When Ru on Zr's site in monoclinic ZrO2 (P21/c) (charge +1, spin 3/2, about C1 symmetry, nucleus: Ru with 6 O at 1.87 to 2.06 Å, part of the defect and with the most spin) is calculated with DD-PBE0 on HSE06 geometries (remark: not checked against measurements), the ¹⁰¹Ru quadrupole coupling constant C_Q is 58.2 MHz.
We ran HSE06 ΔSCF on r²SCAN+rVV10 geometries on a surface Hf atom (bonded to 6 O and H, and to C of the adsorbate; 1.8 Å below the adsorbate-free surface's top heavy atom) beside intact adsorbed BMe3 on surface-hydroxylated m-HfO₂(1̄11) (2.3 OH_t and 2.3 OH_br per nm²) (adsorbate coverage of 0.76 per nm²) (remark: its lab check passed, but had no case like this; less sure for a transition metal in a compound) and found that its Hf 4f7/2 binding energy shift relative to the substrate peak is 0.20 eV.
When CuBe (Pm-3m) (in shear on (112) along [-1-11], other stresses relaxed) is calculated with r2SCAN (remark: the structure may change to another form before the highest stress), the lowest phonon frequency at 28% shear strain (small-supercell wavevectors, translational modes excluded, negative if imaginary) is 0.89 THz.
We ran HSE06 ΔSCF on r²SCAN+rVV10 geometries on a surface Ta atom (bonded to 6 O; 3.8 Å below the adsorbate-free surface's top heavy atom) beside intact adsorbed MoO2Cl2 on am-Ta₂O₅ with a surface OH concentration of 4.7 per nm² (adsorbate coverage of 0.79 per nm²) (remark: its lab check passed, but had no case like this; one small patch, and a learned potential made the glass; the surface is metastable, as it has a lower form; less sure for a transition metal in a compound) and found that its Ta 4f7/2 binding energy shift relative to the substrate peak is -0.13 eV.